Simulation summary

When ordered Zn3Sb1.5As0.5 in No. 166 is calculated with PET-MAD-S 1.6 (machine-learned potential), the formation energy per atom is 0.0 eV per atom.
When SnHfSr2O6 in No. 87 is calculated with DFT-PBEsol, the formation energy per atom is -2.9 eV per atom.
We ran DFT-PBEsol on ordered Zr0.5Hf0.5O2 in No. 115 and found that its formation energy per atom is -3.5 eV per atom.
We ran SevenNet-0 (machine-learned potential) on TlCuO2 in No. 194 and found that its formation energy per atom is -0.6 eV per atom.
When InAl2N3 in No. 139 is calculated with DFT-PBE, the formation energy per atom is -0.5 eV per atom.
We ran WC on Hf5Si3 in No. 193 (remark: doubtful: it includes the strain energy of another functional's geometry) and found that its formation energy per atom is -0.8 eV per atom. In the lab, it shows a formation enthalpy of -559 kJ/mol, or -0.724 eV/atom (298 K).
We ran PET-OMat-S (machine-learned potential) on Na2PdH4 in I4/mmm and found that its formation energy per atom is -0.3 eV per atom.
We ran SevenNet-l3i5+D3(BJ) (machine-learned potential) on ordered InSe0.5S0.5 in No. 187 and found that its formation energy per atom is -0.5 eV per atom.